First-principles data

With optB88-vdW, we obtain for rhombohedral Ga4AlAs5 in R3m a directionally averaged hole effective mass (harmonic mean) of 0.095 m0.